DFT results

Compound, Symmetry, System, Method, Remark, Result
Cs3Bi2V3O12, Cc, -, r2SCAN meta-GGA, -, bulk modulus K 36 GPa
ZnBeO2, I-42d, -, r2SCAN meta-GGA, -, V/N 9.0 Å³ per atom
TbRe4Ge2, Cmmm, (010) surface, r2SCAN meta-GGA, -, surface energy γ 1.36 J m⁻²
TiOTe, P2_13, -, r2SCAN+U, without LO-TO splitting, highest-frequency Γ mode without LO–TO splitting 370 cm⁻¹
MgAlSbTe, Pmn2_1, -, HSE06 hybrid DFT, -, theoretical E_gap 2.33 eV
Li6Mg2Ta5Sb5O30, P1, -, r2SCAN meta-GGA, -, enthalpy of formation -2.41 eV per atom
Sb2Te, P2_1/m, -, rev-vdW-DF2, -, V/N 32.7 Å³ per atom
ordered Mg0.25Hg0.75S, I-42m, -, HSE06 hybrid DFT, -, theoretical minimum direct band gap 1.37 eV
Li4NiN2, Pmm2, -, r2SCAN meta-GGA, the magnetic order is undecided, maximum atomic magnetic moment μ_max 0.42 μ_B; net magnetization 0.10 T; Fermi-level spin polarization magnitude 31 %; min(E_non-FM) − EFM 3 meV per magnetic atom
ordered W0.5Mo0.5Se2, P-6m2, -, DD-RSH-CAM with spin-orbit coupling, -, theoretical DD-RSH-CAM minimum direct gap minus fundamental gap 0.12 eV
Pd7Te3, C2/m, -, "r2SCAN, from the optical spectrum", -, conduction-electron plasma energy 3.85 eV
Cs6Rb2AuTl6In5, R-3c, -, r2SCAN+rVV10, -, enthalpy of formation -0.27 eV per atom
Li6BeO4, P6_3mc, -, GGA-PBEsol, -, "PBEsol orientation-averaged coefficient of linear thermal expansion α at 300 K in the full quasiharmonic approximation 19.5 ppm/°C; fraction of the positive expansion contribution compensated by NTE modes (mode Grüneisen parameter γi < 0) at 300 K, calculated with PBEsol 0.00 %"
Li3MgHf8Zr4N16, C2/m, -, r2SCAN meta-GGA, -, enthalpy of formation -1.80 eV per atom
Ni4InO8, R-3m, -, r2SCAN meta-GGA, -, V/N 11.1 Å³ per atom
Nb6NiIn, Pm-3, -, r2SCAN meta-GGA, -, bulk modulus K 173 GPa